First-principles data

- Mo(110)-(2×1) with 0.5 ML of O in threefold hollow sites, C atom (in C4H9S; bonded to 3 H and C) of reacted BuSH (split into C4H9S (on Mo) and H (on Mo)), coverage = 0.89/nm2: r2SCAN on r2SCAN+rVV10 geometries (remark: other products may be lower) Bader charge of C (ground state) 0.03 e